DFT results

According to HISS, a vacancy on the silicon sublattice adjacent to a fluorine-for-carbon substitution (VSi–FC) in 4H-SiC [P63mc, No. 186] (C_h–Si_k site pair, total magnetization 1 μ_B (q = 0) and 0 μ_B (q = -1)) (remark: such values missed their lab check) has an emission width at 0 K (electron capture at charge 0) of 0.46 eV and an emission width at 0 K (hole capture at charge -1) of 0.44 eV.
According to DD-r2SCAN, Se on Si's site in diamond cubic Si [Fd-3m] (net spin 0 μB at charge +2 and 1 μB at charge +1) (remark: such values missed their lab check) has an emission width at 0 K (electron capture at charge +2) of 0.08 eV and an emission width at 0 K (hole capture at charge +1) of 0.08 eV.
At the HISS level, a rhenium-for-silicon substitution (ReSi) in β-Si3N4 (overall spin moment 1 μB when the defect charge is 0, 0 μB when it is -1) (remark: such values missed their lab check) shows an emission width at 0 K (electron capture at charge 0) of 0.51 eV and an emission width at 0 K (hole capture at charge -1) of 0.50 eV.
At the hybrid DFT (HSE06) level, an iridium-for-hafnium substitution (IrHf) in m-HfO2 (overall spin moment 1 μB when the defect charge is 0, 0 μB when it is -1) (remark: the host also self-traps holes; such values missed their lab check) shows an emission width at 0 K (hole capture at charge -1) of 0.50 eV.